DFT (r2SCAN) run on Hf at the Σ5 (210)[001] symmetric tilt grain boundary in fcc Cu, most stable site, one solute atom per 0.86 nm² finished: shortest Hf-Cu distance from the solute = 2.58 Å, Bader charge of the Hf solute = 1.68 e, Voronoi volume of the Hf solute = 14.7 Å³